When a Zn atom (bonded to 4 O; 2.73 Å from the defect) at interstitial H (charge -1; as H on metal; nearest metals Zn at 1.7 Å, Ga at 1.7 Å, Zn at 2.7 Å, Ga at 3.2 Å and Ga at 3.2 Å) in amorphous InGaZnO4 (a-InGaZnO4) is calculated with r2SCAN (remark: such values missed their lab check; a learned potential made the glass; usually not the lowest form at this charge), the ⁶⁷Zn quadrupole coupling constant (C_Q) is -21.0 MHz and the quadrupolar asymmetry parameter ηQ is 0.16.